Simulation summary

Calculations on the gas-phase reaction Ru(vtms)(CO)4 → Ru(vtms)(CO)3 + CO (vtms: vinyltrimethylsilane) with PBE0-D3(BJ) yield a reactant Ru-C distance to the leaving group of 1.935 Å, a summed Wiberg-Mayer bond order to the departing ligand of 0.79, a compliance-based force constant of the bond that breaks of 240 N/m, a Bader charge of the leaving ligand in the reactant of -0.11 e and an electronic dissociation energy with fragments kept at their geometries in the reactant of 203 kJ/mol. With PBE0-D3(BJ), we obtain for the gas-phase reaction Ru(tBu-amd)2(CO)2 → Ru(tBu-amd)2(CO) + CO (tBu-amd: N,N'-di-tert-butylacetamidinato) a reactant Ru-C distance to the leaving group of 1.852 Å, a summed Wiberg-Mayer bond order to the departing ligand of 1.08, a compliance-based force constant of the bond that breaks of 330 N/m, a Bader charge of the leaving ligand in the reactant of -0.18 e and an electronic dissociation energy with fragments kept at their geometries in the reactant of 243 kJ/mol. With PBE0-D3(BJ), we obtain for the gas-phase reaction Ru(CO)3 → Ru(CO)2 + CO a reactant Ru-C distance to the leaving group of 1.918 Å, a summed Wiberg-Mayer bond order to the departing ligand of 0.94, a compliance-based force constant of the bond that breaks of 229 N/m, a Bader charge of the leaving ligand in the reactant of -0.20 e and an electronic dissociation energy with fragments kept at their geometries in the reactant of 203 kJ/mol. Calculations on the gas-phase reaction Ru(CO)4(N2) → Ru(CO)3(N2) + CO with PBE0-D3(BJ) yield a reactant Ru-C distance to the leaving group of 1.948 Å, a summed Wiberg-Mayer bond order to the departing ligand of 0.78, a compliance-based force constant of the bond that breaks of 217 N/m, a Bader charge of the leaving ligand in the reactant of -0.18 e and an electronic dissociation energy with fragments kept at their geometries in the reactant of 175 kJ/mol. Calculations on the gas-phase reaction Ru(CO)4(SMe2) → Ru(CO)3(SMe2) + CO with PBE0-D3(BJ) yield a reactant Ru-C distance to the leaving group of 1.934 Å, a summed Wiberg-Mayer bond order to the departing ligand of 0.82, a compliance-based force constant of the bond that breaks of 232 N/m, a Bader charge of the leaving ligand in the reactant of -0.23 e and an electronic dissociation energy with fragments kept at their geometries in the reactant of 188 kJ/mol.